Calculated properties

| formula | space group | case | theory | remark | result |
|---|---|---|---|---|---|
| (110) AuIn₆Bi₂ surface | P2/m | 7.6 Å thick film | GGA-PBEsol | - | density of states within about 0.2 eV of the Fermi energy 0.424 states/eV per atom |
| MgGa2 | I4/mmm | (110) surface, 6.4 Å film | r²SCAN | doubtful | density of states within about 0.2 eV of the Fermi energy 0.369 states/eV per atom |
| Ti₅Zn₂Al | I4/mmm | - | WC | - | density of states within about 0.2 eV of the Fermi energy 1.057 states/eV per atom |
| (101̄0) LaRhGa surface | P6̄2m | 18.4 Å thick film | HSE | - | density of states within about 0.2 eV of the Fermi energy 0.610 states/eV per atom |
| (110) Ta₃TiVC₅ surface | I4mm | 4.4 Å thick film | GGA-PBEsol | - | density of states within about 0.2 eV of the Fermi energy 0.439 states/eV per atom |
| PdNi4Cu4 | I4/mmm | (001) surface, 3.5 Å film | r²SCAN | doubtful | density of states within about 0.2 eV of the Fermi energy 0.551 states/eV per atom; spin polarization P close to the Fermi level -33.75 % |
| VCuAl | P4/nmm | (100) surface, 7.6 Å film | LDA | - | density of states within about 0.2 eV of the Fermi energy 0.676 states/eV per atom |
| TaCoNiAl | F-43m | (110) surface, 6.3 Å film | r²SCAN | - | density of states within about 0.2 eV of the Fermi energy 0.616 states/eV per atom |
| (110) Y₃Co₂Ni surface | P4/mmm | 7.0 Å thick film | r2SCAN+rVV10 | - | density of states within about 0.2 eV of the Fermi energy 0.692 states/eV per atom; spin polarization P close to the Fermi level -12.09 %; largest on-site spin moment 1.531 μB |
| (110) Y₄ScCu₅ surface | P4/mmm | 4.8 Å thick film | GGA-PBEsol | doubtful | density of states within about 0.2 eV of the Fermi energy 1.061 states/eV per atom |
| (001) CoGa₂ surface | Cmcm | 12.1 Å thick film | HISS | - | density of states within about 0.2 eV of the Fermi energy 0.290 states/eV per atom |
| NiAl₅ | P4/mmm | - | HSE | - | density of states within about 0.2 eV of the Fermi energy 0.301 states/eV per atom |
| Ni3AgSn2Bi | Cm | (010) surface, 6.3 Å film | LDA | - | density of states within about 0.2 eV of the Fermi energy 0.705 states/eV per atom |
| (101̄0) Pd₂Sn surface | P6̄2m | 19.2 Å thick film | r²SCAN | - | density of states within about 0.2 eV of the Fermi energy 0.296 states/eV per atom |
| (110) Mg₂ZrRh surface | P4mm | 9.2 Å thick film | rMS-RPBEl | - | density of states within about 0.2 eV of the Fermi energy 0.723 states/eV per atom |
| (101̄0) SrZn₂ surface | P6₃/mmc | 15.0 Å thick film | HSE12s | - | density of states within about 0.2 eV of the Fermi energy 0.472 states/eV per atom |
| (100) Pt₄Pd₃Sb surface | I4/mmm | 9.9 Å thick film | GGA-PBEsol | - | density of states within about 0.2 eV of the Fermi energy 1.074 states/eV per atom |
| CaMgGa3 | I-4m2 | (100) surface, 8.5 Å film | AM05 | doubtful | density of states within about 0.2 eV of the Fermi energy 0.380 states/eV per atom |
| TaNb10 | C2/m | (110) surface, 9.6 Å film | HSE | - | density of states within about 0.2 eV of the Fermi energy 0.801 states/eV per atom |
| Ba3LaAg4 | P4/mmm | (110) surface, 8.3 Å film | HISS | - | density of states within about 0.2 eV of the Fermi energy 0.839 states/eV per atom |
| (100) AgCu surface | P4/nmm | 4.3 Å thick film | r²SCAN | - | density of states within about 0.2 eV of the Fermi energy 0.250 states/eV per atom |
| InPd4Sb3 | Imm2 | (010) surface, 11.2 Å film | HSE | - | density of states within about 0.2 eV of the Fermi energy 0.478 states/eV per atom |
| Au₃Sn₂Bi₂ | C2/m | - | GGA-PBEsol | - | density of states within about 0.2 eV of the Fermi energy 0.392 states/eV per atom |
| VSn2 | P6222 | (0001) surface, 7.3 Å film | HSE12 | - | density of states within about 0.2 eV of the Fermi energy 0.371 states/eV per atom; spin polarization P close to the Fermi level -35.13 %; largest on-site spin moment 2.778 μB |
| Sn2MnTe4 | C2/m | (100) surface, 13.5 Å film | GGA-PBEsol | - | density of states within about 0.2 eV of the Fermi energy 0.420 states/eV per atom; spin polarization P close to the Fermi level 28.70 %; largest on-site spin moment 3.690 μB |
| (101̄0) LaPd₂Ga surface | P6₃/mmc | 11.4 Å thick film | LDA | - | density of states within about 0.2 eV of the Fermi energy 0.592 states/eV per atom |
| MnRhNiGa | F-43m | - | PBEsol+SOC | - | density of states within about 0.2 eV of the Fermi energy 0.636 states/eV per atom; largest on-site spin moment 3.477 μB; maximum magnitude of the site-projected orbital moment 0.031 μB |
| AgCuAl | P2₁/m | - | GGA-PBEsol | - | density of states within about 0.2 eV of the Fermi energy 0.277 states/eV per atom |
| HfNb₂Si₂ | - | thin (100)-oriented layer, thickness t ≈ 10 Å (ordered-cell indices), Ta substitution at the outermost Nb sites | HSE | - | density of states within about 0.2 eV of the Fermi energy 0.486 states/eV per atom |
| (110) Hf₄ZrRh surface | P4/mmm | 4.5 Å thick film | rMS-RPBEl | - | density of states within about 0.2 eV of the Fermi energy 1.020 states/eV per atom |
| (101) WNi₄ surface | I4/m | 11.9 Å thick film | r²SCAN | - | density of states within about 0.2 eV of the Fermi energy 0.844 states/eV per atom |
| RuIr2Co2 | R-3m | (0001) surface, 10.5 Å film | GGA-PBEsol | - | density of states within about 0.2 eV of the Fermi energy 1.547 states/eV per atom; spin polarization P close to the Fermi level -7.31 %; largest on-site spin moment 1.254 μB |